Simulation summary

r²SCAN+rVV10 gives the reaction Zn-O + H2O → Zn-OH + H-O of one molecule with one Zn-O bond in glassy Zn2SiO4 (at one representative 1.96 Å Zn–O bond, attacked Zn coordinated by 4 O, leaving O by 1 Si and 2 Zn at 113° and 121° to that bond) (remark: not checked against measurements; a learned potential made the glass; other bonds change too; the search is unsure in glasses with a metal) a pre-reaction complex (PRC) formation energy from the free gas molecule and the empty glass host of -0.41 eV.
r²SCAN+rVV10 predicts that ZrO2 (monoclinic, P21/c) with an overall La cation-site occupancy of 6.25%, a compensating O-site vacancy fraction of 1.56% and dopants filling in sequence consecutive cation planes parallel to the polar phase's ac plane (no applied stress or strain, modeled with a Zr30La2O63 cell) (remark: not checked against measurements) has an average high-frequency dielectric constant ε∞ of 4.88.